formula; symmetry; case; functional; remark; result; observed
MnNi3Zn2; P-3m1; substitutional palladium impurity at the nickel site (next to 1 Mn and 7 Zn), 1 in every 18 substituted; SOGGA; -; "electronic DOS in a window of about ±0.4 eV centered on the Fermi energy 0.547 states/eV per atom; spin polarization P close to the Fermi level -18.33 %; net spin magnetic moment per cell 26.44 μ_B; largest on-site spin moment 3.313 μ_B"; -
Sb4Se3Te3; Immm; (010) surface, 9.1 Å film; BLYP; -; vacuum work function 3.96 eV; -
silver(I,III) oxide; P42/mmc; -; DFT (LDA); -; "electronic DOS in a window of about ±0.4 eV centered on the Fermi energy 0.481 states/eV per atom; second-order elastic constant C11 158.4 GPa; second-order elastic constant C12 94.69 GPa; second-order elastic constant C13 139.0 GPa; second-order elastic constant C33 254.6 GPa; second-order elastic constant C44 2.08 GPa"; -
Pt2In3; P-3m1; (10-10) surface, 7.9 Å film; DFT-r2SCAN; -; "average distance from each atom to its closest neighbor 2.675 angstrom; slab thickness between the outermost nuclei 6.533 angstrom; minimum interatomic distance 2.612 angstrom"; -
V2PdAu5; I4/mmm; -; DFT-HSE06; -; theoretical band gap 0.00 eV; -
Ir5RhAl6 (010) surface; Cmmm; slab thickness = 6.3 Å; DFT-HSE06; doubtful: it includes the strain energy of another functional's geometry; E_surf 2.26 J m-2; -
trivanadium heptoxide; Pmmn; neutral vanadium monovacancy (8-fold site), periodic cell with 40 atoms; HISS; -; "theoretical largest energy gap near the Fermi level 3.644 eV; theoretical energy of the lowest unoccupied state relative to the highest occupied state 3.644 eV; net spin magnetic moment per cell 1 μ_B; largest on-site spin moment 0.862 μ_B"; -
BaRh2SnAs; I4mm; substitutional antimony impurity at the arsenic site, 1 in every 5 substituted; optB88-vdW; doubtful: it includes the strain energy of another functional's geometry; energy of substitution 0.87 eV; -
MgYSc4Se8; R3m; -; DFT-HSE06; -; electronic DOS in a window of about ±0.4 eV centered on the Fermi energy 0.413 states/eV per atom; -
PdCuAl2; Fm-3m; -; DFT-PBEsol; -; electronic DOS in a window of about ±0.4 eV centered on the Fermi energy 0.202 states/eV per atom; -
Mg4In3Ga2; C2/m; -; DFT-r2SCAN; -; "unit-cell edge length a 9.637 angstrom; length of lattice vector b 4.467 angstrom; lattice parameter c 9.453 angstrom; volumetric mass density 5.005 g/cm^3; average distance from each atom to its closest neighbor 2.974 angstrom; cell angle beta (conventional cell) 108.6 °"; -
SrAu2Sn2; P21/m; -; rev-vdW-DF2; doubtful: it includes the strain energy of another functional's geometry; E_f -0.57 eV/atom; -
SrNiF4; Cmc21; (010) surface, 14.3 Å film; DFT-HSE06; not the ground state; theoretical band gap 5.63 eV; -
HfTa5W6; Immm; -; DFT-r2SCAN; -; "unit-cell edge length a 4.583 angstrom; length of lattice vector b 6.480 angstrom; lattice parameter c 13.75 angstrom; volumetric mass density 17.78 g/cm^3; average distance from each atom to its closest neighbor 2.788 angstrom; minimum interatomic distance 2.783 angstrom"; -
ordered Cu2Te0.5Se2.5; Pmmn; substitutional antimony impurity at the selenium site (next to 4 Cu), 1 in every 20 substituted; DFT-HSE06; -; electronic DOS in a window of about ±0.4 eV centered on the Fermi energy 0.449 states/eV per atom; -
Ta8Au (001) surface; I4/mmm; slab thickness = 6.8 Å; DFT-r2SCAN; -; E_surf 2.94 J m-2; -
CaNiGa6; P4/mmm; neutral gallium monovacancy (9-fold site), 32-atom cell, chemical potentials of the pure elements; r²SCAN+rVV10; -; ΔE_f 1.32 eV; -
Zr3CuAl3Ge2; P-62m; neutral aluminum antisite on the germanium site, 27-atom cell, chemical potentials of the pure elements; SevenNet-0 (machine-learned potential); -; ΔE_f 0.47 eV; -
CrSb3S8; R-3m; two-dimensional (2D) nanosheet, 2-layer; r²SCAN+rVV10; -; magnetization M 0.14 μB per atom; -
MgPb4S2Se3; R3m; (11-20) surface, 4.2 Å film; vdW-DF2; doubtful: it includes the strain energy of another functional's geometry; E_surf 0.23 J m-2; -
tetragonal strontium hafnate; I4/mcm; -; MS2; doubtful: it includes the strain energy of another functional's geometry; E_f -3.40 eV/atom; SrHfO3 (monoclinic): formation enthalpy -1783.6 kJ/mol (298 K)
Ga5Ge (010) surface; Cmmm; slab thickness = 6.0 Å; DFT-HSE06; doubtful: it includes the strain energy of another functional's geometry; E_surf 0.57 J m-2; -
MnFeGe; Pmmn; -; DFT-PBEsol; -; "longitudinal sound velocity v_l (polycrystalline) 5.384 km/s; transverse wave speed c_T in a polycrystalline solid 2.594 km/s; Debye temperature (elastic) 373.0 K"; -
SrTiPt2Al; I-4m2; substitutional mercury impurity at the aluminum site, 1 in every 5 substituted; PET-MAD-S 1.6 (machine-learned potential); -; energy of substitution 1.37 eV; -